orthorhombic ThCu5Sn in Pnma, no. 62 | r2SCAN+rVV10 | bulk modulus: 131 GPa
monoclinic LiHoMgWN4 in Pc, no. 7 | PBEsol | volume: 13.2 Å³/atom
rhombohedral TiVC2 in R-3m, no. 166 | isotropic Eliashberg theory in PBEsol | superconducting temperature by isotropic Eliashberg theory: 2.5 K
orthorhombic WRe8Ru in Amm2, no. 38 | r2SCAN | formation energy: 0.04 eV/atom
K2AgAuS2 in C2/m | r2SCANh | computed least direct gap: 3.30 eV | computed band gap with spin-orbit coupling: 3.26 eV | density: 4.11 g/cm³ | energy above competing phases: 36 meV/atom
monoclinic Bi2MgO2F4 in P21/c, no. 14 | HSE06 | computed least direct gap: 4.44 eV | density: 7.66 g/cm³ | energy above competing phases: -1 meV/atom
monoclinic MgIn4Se7 in P21, no. 4 | HSEsol | computed band gap: 1.63 eV
trigonal CsScP2Se6 in P312, no. 149 | r2SCAN | electronic permittivity by r2SCAN: 5.02